First-principles data

When AgP2BiSe6 in P21, no. 4 is calculated with DFT (PBE) (remark: doubtful), the effective mass of electrons is 1.03 m_e.

We ran r2SCAN meta-GGA on the (11-20) facet of Co2NiSi6 in P-3m1, no. 164 (5.6 Å thin film) and found that its electron work function is 4.92 eV.

We ran DFT (PBE) on the neutral arsenic vacancy (V_As) (site 1 of 2) in TiP-type ZrAs (32 atoms per supercell) and found that its avg. 1NN radial relaxation around the defect (+ outward, − inward) is -0.021 Å and its largest displacement magnitude among host-lattice atoms is 0.091 Å.

When the (111) facet of PtAg3 in Pm-3m, no. 221 (9.3 Å thin film) is calculated with PW91 (remark: doubtful: it includes the strain energy of another functional's geometry), the γ_surf is 0.87 J m-2.

We ran PET-OMat-S (machine-learned potential) on Ta2VC3 in P-3m1 and found that its frequency of the lowest Γ-point optical mode (negative values denote imaginary frequencies) is 91.20 cm⁻¹.

When GaBi in P4/nmm is calculated with DFT (PBEsol), the lattice constant a is 4.675 Å, the unit-cell edge length c is 4.705 Å, the mass per unit volume is 9.003 g/cm³, the mean NN distance is 2.955 Å and the minimum interatomic distance is 2.955 Å.

When Pd5Pt3Ge4Si4 in Pm, no. 6 is calculated with DFT (PBEsol), the formation energy is -0.60 eV atom⁻¹.

When the neutral oxygen self-interstitial (O_i) in MgO in R-3m, no. 166 (32-atom supercell at -2.4% equibiaxial strain parallel to (111), Mg-rich growth conditions) is calculated with DFT-LDA (remark: doubtful: it includes the strain energy of another functional's geometry), the defect formation energy is 8.03 eV.

When a free-standing 2D crystal of SbBr3 in R-3, no. 148 (1-layer slab) is calculated with PBE0@PBE, the EA is 3.25 eV.

When In substituting for Ge (4-fold site) in a sheet of Ge2PbC3 (under +1.2% of biaxial strain in its plane, 25% In) is calculated with MS2, the electronic DOS in a window of about ±0.4 eV centered on the Fermi energy is 0.238 states/eV per atom.

We ran DFT (PBE) on the (010) facet of WTiSi2 in P-6m2, no. 187 (7.4 Å thin film) and found that its mean NN distance is 2.540 Å, its extent of the slab's atomic coordinates along the surface normal is 5.849 Å and its minimum interatomic distance is 2.497 Å.

We ran DFT (PBE) on the (11-20) facet of ordered YSc0.5Ga0.5N2 in R3m, no. 160 (8.2 Å thin film) and found that its VBM depth below vacuum is 3.11 eV.

We ran GFN1-xTB (tight binding) on ordered Si2Ge0.5Sn0.5C in P3m1, no. 156 and found that its electronic DOS in a window of about ±0.4 eV centered on the Fermi energy is 0.206 states/eV per atom, its polycrystalline shear modulus in the Voigt-Reuss-Hill approximation is 39.17 GPa, its aggregate Young's modulus Y (VRH) is 103.7 GPa, its c11 is 145.5 GPa, its c12 is 66.37 GPa and its c13 is 68.11 GPa.

When a sheet of InGaSe2 in P3m1 (1 layer) is calculated with PBE+D3(BJ), the calculated bandgap energy is 1.65 eV.

We ran DFT (PBE) on a neutral Sn-on-Ge antisite (site 2 of 2) in Sn3Ge2SiN8 in Pm (28-atom cell, from the pure elements) and found that its defect formation energy is 1.19 eV.

When Fe6Co4NiPt in C2/m is calculated with PET-OMat-S (machine-learned potential) (remark: doubtful: the cell and its end members may not have kept one structure), the E_mix (ref. Fe3Co2Ni and Fe3Co2Pt, both Cmmm) is 4.810 meV per atom.